(110) face of bare copper, ordered monolayer of the phosphonic acid C8H19O3P (R-PO(OH)2 → RPO3H* + ½ H2, R = octyl) by BEEF-vdW on rev-vdW-DF2 geometries (remark: not checked against measurements; a thicker slab binds a little more weakly; a small difference, which magnifies errors) => grafting energy per additional molecule between grafting densities of 3.19 and 3.72 nm⁻² (negative = favourable) -2.5 eV, grafting energy per additional molecule between grafting densities of 3.72 and 4.46 nm⁻² (negative = favourable) -1.8 eV
(Ti, Li)-codoped rock-salt MgO (1 Ti and 2 Li replacing Mg, 16 formula units), minimum-energy configuration among those sampled, fully optimized, I4/mmm symmetry, a ≤ b ≤ c in pseudocubic notation by r²SCAN+rVV10 (remark: not checked against measurements) => lattice parameter a 4.157 Å, unit-cell edge length b 4.194 Å, c lattice parameter 4.194 Å, volume per formula unit 18.28 Å3
diamond cubic silicon, $\mathrm{S_{Si}}$–$\mathrm{Pt_{Si}}$ complex, total magnetic moment 0 μB for q = +2 and 1 μB for q = +1 by DD-r²SCAN => mass-weighted atomic displacement between the relaxed +2 and +1 charge states 1.45 amu^½ Å, largest shift in atomic position between the relaxed +2 and +1 charge states 0.10 Å
Ge(100)-p(2×2) with tilted dimers and no adsorbates, reaction MoO2Cl2 → MoO2Cl* + Cl* (dissociative adsorption), slab model with a 1.28 nm² lateral cell by rev-vdW-DF2//r²SCAN+rVV10 (remark: r2SCAN+rVV10 missed its lab check on barriers; its electronic state is in doubt) => energy barrier of the reverse step 0.49 eV
m-hafnium oxide, point defect $\mathrm{Ca_{Hf}}$, charge -1, spin 1/2, about C1 symmetry, nucleus: O with 3 Hf at 2.04 to 2.19 Å, 2.74 Å from the atom with the most spin by DFT-HSE06 (remark: this charge is never the stable one) => ¹⁷O Fermi contact term -9.30 MHz, ¹⁷O anisotropic hfi parameter (A∥ − a)/2 -7.75 MHz, Voronoi spin population of the atom 0.043 electrons, s-projected spin magnetization within the atom's PAW sphere 0.001 electrons, N$_{p}$↑ − N$_{p}$↓ in the atom's PAW sphere 0.040 electrons
zinc-blende InP in F-43m, In on P's site, charge +2, spin 1, about C3v symmetry, nucleus: In with 4 P at 2.55 to 2.59 Å, 6.3 Å from the atom with the most spin, mean of 3 alike by DD-PBE0 on HSE06 geometries (remark: the ground state is unsure) => Voronoi spin population of the atom 0.011 electrons
thermal ALD of RuAl on Al-terminated RuAl(100) from Ru(chd)(CO)3, then AlCl3, then H2, doses: 10 Pa for 2 s then 100 Pa for 10 s then 100 Pa for 10 s, with 5 s purges, chd: 1,3-cyclohexadiene by a mean-field microkinetic model on rev-vdW-DF2 (worse than guessing on published processes) (remark: this model missed its lab check; growth from the precursor alone may be false; the model has no sink for the precursor's carbon, so any that stays limits growth; no growth of RuAl, with solid Al2O3 favoured; that may be false, as this functional puts deposition too far uphill) => net growth per cycle of aluminum at a deposition temperature of 200 °C 0.00 atoms/nm², net growth per cycle of ruthenium at a deposition temperature of 200 °C 0.00 atoms/nm²
SiO$_{2}$/Si(001) interface, added S atom (bonded to 2 Si at 2.15 to 2.18 Å with an angle of 89°; 0.7 Å into the amorphous SiO2 from the interface) at a Si dangling bond (backed by three Si, a model of the Pb1 centre) with added S (charge +1; at the interface) in a stack by r²SCAN ΔSCF on HSE06 geometries (remark: atoms' shifts narrowly missed their lab check; one small model of the interface) => S 2p3/2 peak position in binding energy (zero at the Si VBM, one-point experimental calibration) 161.80 eV
CuAu-ordered Ga$_{0.5}$Al$_{0.5}$As in P$\bar{4}$m2, point defect $\mathrm{Rh_{Al}}$, ordered alloy by DD-RSH-CAM (remark: a charge may not be stable) => maximum stable charge state, q$_{max}$ 2 e, lowest stable charge state q -2 e
Si dangling bond (backed by two N and one O) with Al in place of the Si near the interface of SiO2 on Si3N4, distance from interface 2 into the amorphous Si$_{3}$N$_{4}$: 0.7 Å by TASK (remark: one site in one model; shallow levels aren't counted; includes a wider rearrangement of the stack) => equilibrium charge state for E$_{F}$ = E$_{VBM}$ of a-Si$_{3}$N$_{4}$ 0.00 e, stable charge q with the Fermi energy at the amorphous Si$_{3}$N$_{4}$ conduction-band edge -1 e
CH$_{3}$C* dissociation into CH$_{3}$* and C* on Si-terminated HfSi(210), cell axes b < c < a by RPBE//rev-vdW-DF2 (remark: not checked against measurements; the surface itself rearranges) => reaction energy E$_{rxn}$, non-interacting separate adsorbates 1.19 eV
reaction of adsorbed MoOCl$_{3}$ with adsorbed Si to give adsorbed MoOCl$_{2}$ and adsorbed SiCl on Mo(110) pre-covered with 10.7 Si atoms per nm², slab area 1.12 × 10⁻¹⁴ cm² per cell by r²SCAN+rVV10//rev-vdW-DF2 (remark: the same calculation in rev-vdW-DF2 missed its lab check on clean surfaces' barriers; the surface itself rearranges; an adsorbed state may be short-lived) => activation barrier from reactants adsorbed at infinite separation 0.44 eV